Crystal, Symmetry, Functional, Result
Rb2InHCl6, Cm, r2SCAN+rVV10, average atomic basin volume of rubidium from Bader analysis 28.6 Å³; average atomic basin volume of indium from Bader analysis 14.3 Å³; average atomic basin volume of hydrogen from Bader analysis 3.9 Å³; average atomic basin volume of chlorine from Bader analysis 31.9 Å³
Li2AcInO4, I-42m, r²SCAN, average atomic basin volume of lithium from Bader analysis 3.2 Å³; average atomic basin volume of indium from Bader analysis 13.7 Å³; average atomic basin volume of actinium from Bader analysis 21.5 Å³; average atomic basin volume of oxygen from Bader analysis 15.9 Å³
La4AsSe3, I4/mmm, r2SCAN+rVV10, average atomic basin volume of lanthanum from Bader analysis 23.3 Å³; average atomic basin volume of arsenic from Bader analysis 35.1 Å³; average atomic basin volume of selenium from Bader analysis 32.9 Å³
Rb5KCl6, C2/m, r2SCAN+rVV10, average atomic basin volume of rubidium from Bader analysis 28.7 Å³; average atomic basin volume of potassium from Bader analysis 22.2 Å³; average atomic basin volume of chlorine from Bader analysis 39.9 Å³
CaLa4Sn15, P4/mmm, r²SCAN, average atomic basin volume of calcium from Bader analysis 14.4 Å³; average atomic basin volume of lanthanum from Bader analysis 23.0 Å³; average atomic basin volume of tin from Bader analysis 29.5 Å³
Zr4Co3, C2/m, r²SCAN, average atomic basin volume of zirconium from Bader analysis 17.0 Å³; average atomic basin volume of cobalt from Bader analysis 19.5 Å³
La2AlCrS6, P21/c, r²SCAN, average atomic basin volume of lanthanum from Bader analysis 20.1 Å³; average atomic basin volume of aluminum from Bader analysis 4.8 Å³; average atomic basin volume of chromium from Bader analysis 9.9 Å³; average atomic basin volume of sulfur from Bader analysis 25.2 Å³
K2Zn6O7, P42/mnm, r²SCAN, average atomic basin volume of potassium from Bader analysis 17.2 Å³; average atomic basin volume of zinc from Bader analysis 10.6 Å³; average atomic basin volume of oxygen from Bader analysis 13.7 Å³
Li3Ta7O19, P63/m, r²SCAN, average atomic basin volume of lithium from Bader analysis 4.0 Å³; average atomic basin volume of tantalum from Bader analysis 8.8 Å³; average atomic basin volume of oxygen from Bader analysis 13.8 Å³
Sr8Cu3In4N5, Immm, r²SCAN, average atomic basin volume of strontium from Bader analysis 19.8 Å³; average atomic basin volume of copper from Bader analysis 19.4 Å³; average atomic basin volume of indium from Bader analysis 35.9 Å³; average atomic basin volume of nitrogen from Bader analysis 17.6 Å³
Ta2Pd3Se8, Pbam, r²SCAN, average atomic basin volume of palladium from Bader analysis 17.9 Å³; average atomic basin volume of tantalum from Bader analysis 13.0 Å³; average atomic basin volume of selenium from Bader analysis 28.2 Å³
BaCo(PO4)2, C2/m, r2SCAN+U, average atomic basin volume of barium from Bader analysis 24.4 Å³; average atomic basin volume of cobalt from Bader analysis 6.5 Å³; average atomic basin volume of phosphorus from Bader analysis 2.9 Å³; average atomic basin volume of oxygen from Bader analysis 14.3 Å³